K7Mg6CdH8F13 (P-4m2), carriers: holes by HSE06 with spin-orbit coupling where it matters, at 300 K => m*_DOS,h (HSE06) 0.49 m_e
Zn2SnP2Te (I-4m2) by HSE => m*_DOS,h (HSE06) 0.30 m_e, density of states effective mass for electrons mde with the HSE06 hybrid functional 0.16 m_e, valence-band Nv*K* at the HSE06 level 0.8, HSE06 hole effective mass along the lightest direction 0.29 m_e, largest principal hole effective mass (HSE06) 0.57 m_e, min[E_VB1(k) − E_VB2(k)] for the top two valence bands near the VBM (HSE06) 0.14 eV
Si16BC14N (Pmm2), carriers: holes by HSE06 with spin-orbit coupling where it matters, at 300 K => m*_DOS,h (HSE06) 1.05 m_e
Y3InN4 (I4/mmm) by HSE06 with spin-orbit coupling where it matters, at 300 K => m*_DOS,h (HSE06) 1.70 m_e